Calculated properties

Compound  Symmetry  Case  Theory  Remark  Result
zircon-type ZrSiO4  -  Vac_O-N_O complex, charge +2, spin 1/2, about Cs symmetry, nucleus: Si with 3 O at 1.63 Å and 1 N at 1.77 Å, 1.77 Å from the atom with the most spin  DD-PBE0 on HSE06 geometries  -  ∫(ρ↑ − ρ↓) dV over the atom's Voronoi cell 0.013 electrons
amorphous SiO2 surface with 4.1 OH groups per nm²  -  band of the umbrella of CH3 bonded to C (mixed with the wag of CH2 bonded to C and N; 2 modes per cell) at the reacting site before the step (O)2Hf(NEtMe)2* + H2O → (O)2Hf(NEtMe)(OH)* + HNEtMe (earlier: Hf(NEtMe)4 binds at O-H and loses NEtMe as HNEtMe, then the grafted group loses NEtMe as HNEtMe to another O-H), in-plane cell area of 1.5 nm²  GGA-PBEsol  not checked against measurements; one small patch, and a learned potential made the glass  per-cell infrared absorption intensity for light polarized normal to the surface 5.7 km/mol
an extra Ir atom in amorphous SrTiO3  -  mean over cells' lowest sites  r²SCAN+rVV10 on r²SCAN geometries  not checked against measurements; a learned potential made the glass  (3+/2+) level relative to the valence band maximum 1.49 eV; (2+/1+) level relative to the valence band maximum 1.61 eV; (1+/1-) level relative to the valence band maximum 2.53 eV
amorphous indium zinc oxide with an atomic In:Zn ratio of 1:3  -  O atom (bonded to 1 In and 3 Zn at 1.94 to 2.11 Å), non-defective cell, melt-quench realization 6  r²SCAN  such values missed their lab check; a learned potential made the glass  ¹⁷O C_Q 2.08 MHz; quadrupole asymmetry parameter η 0.65
amorphous multicomponent oxide with In, Ga and Zn cations in a mole ratio of 2:1:1  -  Zn atom (bonded to 4 O; 2.53 Å from the defect) at interstitial H (charge +1; as a hydroxyl; nearest metals Zn at 2.5 Å, In at 2.6 Å, Zn at 2.7 Å, Ga at 2.9 Å and Zn at 2.9 Å)  LAK on r²SCAN geometries  such values missed their lab check; a learned potential made the glass; includes a lasting rearrangement of the glass  ⁶⁷Zn C_Q 22.6 MHz
aqueous reaction H3PO4 + Zn(OH)(TeH)(H2O)2 → Zn(OH)(OP(O)(OH)2)(H2O)2 + TeH2  -  pure water as a continuum only, non-dissociated solutes at 1 mol/L  DLPNO-CCSD(T)/CBS//B3LYP-D4 plus ωB97M-V/SMD solvation  checked against only a few measurements  reaction Gibbs energy Δ_rG at 25 °C -0.4 kJ/mol
homogeneous gas reaction OsO4 + BCl3 → OsO3(BCl2O)Cl (addition route)  -  -  ωB97X-D3(BJ)  -  singlet TS entropy with respect to the isolated reactants (step 1 of 2, 298 K, 1 bar) -147.2 J/(mol K); ZPE contribution to ΔH‡ referenced to infinitely separated reactants (singlet channel, step 1 of 2) 1.0 kJ/mol
amorphous multicomponent oxide with In, Ga and Zn cations in a mole ratio of 1:4:1  -  O atom (neighbours Ga at 1.81 Å (which has 4 O), Ga at 1.90 Å (3 O), Ga at 2.04 Å (5 O); 2.89 Å from the defect) at an O vacancy (charge 0; the missing O was bonded to 1 In and 2 Ga; nearest metals Ga at 1.3 Å, Ga at 1.6 Å, In at 2.2 Å, In at 3.4 Å and Ga at 3.4 Å), 1 eV smearing, energy calibration from the experimental ZnO peak position  r²SCAN with half a core hole  such values missed their lab check; a learned potential made the glass  O K-edge onset energy (σ = 0.25 Mb) 532.29 eV; centre of gravity of the oxygen K-edge X-ray absorption spectrum over 528–548 eV 539.03 eV; energy of the 1st of 3 peaks in the oxygen K-edge X-ray absorption spectrum 535.1 eV; photon energy of O K-edge absorption peak 2 of 3 537.1 eV; position of the 3rd of 3 oxygen K-edge X-ray absorption peaks 543.8 eV
TiSi2  No. 63  point defect Sn_Ti  RPBE on r²SCAN geometries  not checked against measurements  Sn impurity formation energy, referenced to bulk Sn and bulk Ti 5.75 eV
amorphous InGaZnO4  -  Ga atom (neighbours O at 1.83, 1.89 and 1.94 Å; nearest metal Zn at 2.87 Å; 1.92 Å from the defect) with the most spin in its sphere at an O vacancy holding one H (charge 0; as H on metal; the missing O was bonded to 1 Ga and 2 Zn; nearest metals Ga at 1.9 Å, Zn at 1.9 Å, Zn at 2.2 Å, Zn at 3.4 Å and Ga at 3.8 Å)  HSE06 on r²SCAN geometries  not checked against measurements; a learned potential made the glass; it may ionize in a larger cell; this method's Ga and In couplings were 30 to 70% too small in two measured radicals; the isotropic part lacks core polarization; this form is never the stable one in HSE06  A_iso(⁶⁹Ga) 3691 MHz; principal value of A(⁶⁹Ga) with the smallest magnitude 3621 MHz; principal ⁶⁹Ga hyperfine coupling constant of intermediate magnitude 3623 MHz; ⁶⁹Ga hyperfine tensor eigenvalue of greatest magnitude 3829 MHz
F-covered monoclinic HfO2(-111), 18.3 F atoms/nm²  -  reaction Hf(acac)* + 3 F* → Hf vacancy + HfF3(acac)(g) at a top Hf atom (originally bonded to 6 F; already out on the surface, 6.3 Å from its lattice site), for a reconstructed variant of the surface, lateral cell area 1.31 nm²  rev-vdW-DF2//r²SCAN+rVV10  not checked against measurements; the surface has many rebuilt forms, and lower ones may exist; the surface is metastable, as it has a lower form  E_des of the etch product 2.59 eV
MoO2F2(ads) → MoO2F(ads) + F(ads) on Mo(110) at a CO precoverage of 10.7 nm⁻²  -  in-plane cell area 1.12 nm²  RPBE//rev-vdW-DF2  the barrier may be too high, as the path starts above the reactants' lowest state; the layer rearranges into a higher form than its reference, and a lower one may exist  E_TS(covered) − E_TS(clean), both relative to the gas phase 3.85 eV